We ran r²SCAN on Ca2SeS2 [C2/m] (remark: doubtful) and found that its ε(0) is 52.5. We ran r2SCAN+D3(BJ) on Li2ClBr [P-4m2] (at 1 GPa) and found that its ε(0) is 4.3. When ScC₃O₆H₃ [R3m] is calculated with r²SCAN, the ε(0) is 11.0. We ran GGA-PBEsol on CaCd2Al2Se6 [P1] and found that its ε(0) is 10.1. When ordered IrAsTe₀.₂₅Se₀.₇₅ [R3] is calculated with r²SCAN, the ε(0) is 19.6. When ordered Cd₀.₂Zn₀.₈Se₀.₈Te₀.₂ [Imm2] is calculated with GGA-PBEsol (remark: doubtful), the ε(0) is 11.1. When Na2ThP2 [P-3m1] (+4.5% uniaxial strain along [0001], other dimensions held) is calculated with GGA-PBEsol, the ε(0) is 22.6. We ran GGA-PBEsol on Sr₄PbS₅ [I4/mmm] and found that its ε(0) is 33.5.